When WC-type NbN(11-20) surface (film thickness 8.8 Å) is calculated with r2SCAN, the density of states within about 0.2 eV of the Fermi energy is 0.541 states/eV per atom. When epsilon-Au3In is calculated with WC, the density of states within about 0.4 eV of the Fermi energy is 0.309 states/eV per atom. We ran PBEsol on a neutral tin vacancy in a sheet of S2 Sn1 (36 atoms/cell) and found that its out-of-plane distance between the outermost atoms is 3.980 Å, its average outward displacement of the defect's nearest neighbors is -0.300 Å and its maximum change in position of a host atom is 0.784 Å. When a (11-20) film of CdHgTe2 (about 7 Å thick ({110} on the underlying cubic axes), with S for the outermost Te) is calculated with AM05, the EA is 4.76 eV. When Si4 Ti1 V1(110) surface (F222, No. 22) (film thickness 6.1 Å) is calculated with PET-OMat-S (machine-learned potential), the surface energy per unit area is 2.35 J m-2. When Al1 B1 N1 P1(11-20) surface (P3m1, No. 156) (film thickness 11.1 Å) is calculated with PBEsol, the calculated lowest direct band-gap energy E_dir is 1.484 eV. We ran MACE-MPA-0 (machine-learned potential) on W2TaMoGe2Si6 (I4mm) and found that its bulk modulus K is 246 GPa. We ran PBEsol on a sheet of In2BrCl (remark: doubtful: the cell and its end members may not have kept one structure) and found that its ΔE_mix vs. isostructural 2D InCl and 2D InBr is 7.851 meV/atom.